bare W(110), surface W atom (bonded to 10 W, and to C of the adsorbate; level with the adsorbate-free surface's top heavy atom) beside intact adsorbed aniline, coverage 0.88 per nm²
functional: PBEsol ΔSCF on r2SCAN+rVV10 geometries
remark: its lab check passed, but had no case like this
W 4f7/2 binding energy (referenced to the Fermi level, calibrated to one measured line): 31.19 eV
E_B(W 4f7/2) − E_B(substrate W 4f7/2): -0.21 eV